hexagonal wurtzite GaN(0001) slab between the Ta-terminated (111) surfaces of two TaC electrodes shorted together, 8 cation planes thick, rock-salt TaC strained to fit the film, single domain
functional: PBEsol with a finer k-mesh on r2SCAN+rVV10 geometries
remark: the same calculation in r2SCAN+rVV10 missed its lab check; an interface reacted; a band edge is near the Fermi level in r2SCAN+rVV10, so carriers may spill into the film; includes any change in the interface's bonding
n-type SBH difference between polarization states (away from minus toward the electrode): 0.42 eV

a shorted capacitor of wurtzite GaN (0001) between Ti-ended TiB2(0001) electrodes, 8 cation planes thick, AlB2-type TiB2 strained to fit the film, abrupt single-domain model
functional: PBEsol with a finer k-mesh on r2SCAN+rVV10 geometries
remark: the same calculation in r2SCAN+rVV10 missed its lab check; the electrode is strained by up to 5.2%; carriers spilled into the film in r2SCAN+rVV10, so barriers and fields reflect a pinned band edge, not the interface; includes any change in the interface's bonding
n-type SBH difference between polarization states (away from minus toward the electrode): -0.88 eV